Computed values

Mg on In's site near the interface of amorphous HfO2 on amorphous In3GaZn2O8, 3.2 Å into the amorphous In3GaZn2O8 from interface 1 by TASK (remark: one site in one model; shallow levels aren't counted) → stable charge state at the VBM of amorphous In3GaZn2O8 1 e, most stable charge state when EF lies at the CBM of a-In3GaZn2O8 -1 e
gaseous SiF(OMe), name: fluoro(methoxo)silicon by binary-encounter-Bethe (BEB) theory on Hartree-Fock orbitals with an ωB97M-V threshold (remark: not checked against measurements) → peak electron-impact total ionization cross section (TICS) 7.70 Å², incident electron energy at maximum ionization cross section 86 eV
single gas-phase pair of neutral Mg and In atoms, lowest-energy state found, zero impact parameter, as a function of c.m. collision energy by scalar-relativistic MP2 (remark: not checked against measurements) → r_min at 1 eV 2.225 Å, r_min at 3 eV 1.974 Å, r_min at 10 eV 1.608 Å, r_min at 30 eV 1.294 Å, r_min at 100 eV 1.007 Å, r_min at 300 eV 0.764 Å
a-In-Ga-O (cation ratio In:Ga = 1:1), O atom (bonded to 2 In and 2 Ga at 1.88 to 2.37 Å), defect-free, melt-quenched sample 3 by LAK on r2SCAN geometries (remark: such values missed their lab check; a learned potential made the glass) → ¹⁷O C_Q -2.18 MHz
intermetallic SrCu2Ga (#166), single-crystalline, (0001) top surface, in-plane current with I ⟂ [11-20], specularity parameter p = 0 at all surfaces by r2SCAN + a Boltzmann size-effect model (remark: not checked against measurements; its bulk resistivity comes from a calculation that missed its lab check) → thin-film resistivity at 295 K and 5 nm thickness 12.2 μΩ-cm, thin-film resistivity at 295 K and 10 nm thickness 11.1 μΩ-cm, thin-film resistivity at 295 K and 20 nm thickness 10.6 μΩ-cm
gas-phase reaction Ni(CH2CHCH2)Cp → NiCp + CH2CHCH2 by r2SCAN-D4//PBE0-D3(BJ) (remark: not checked against measurements) → reaction enthalpy at 298 K 343.9 kJ/mol
gas-phase GaH3(AsH3) fragmenting into GaH2(AsH3) and atomic hydrogen by CCSD(T)//ωB97X-D3(BJ) (remark: not checked against measurements) → ΔE_diss(0 K) 3.46 eV
alpha-quartz SiO2 (P3221), interstitial Na, net spin 1 μB at charge 0 and 0 μB at charge -1, in a metastable form at charge 0 by r2SCAN + one-dimensional multiphonon theory with HSE06 coupling (remark: one charge is never the lowest (negative U); one vibration describes it poorly; near or past the s-wave limit, so it only shows fast capture; such values missed their lab check badly, and real capture can be far faster) → direct NMP electron capture cross section, 300 K, charge state 0 3.6e-13 cm²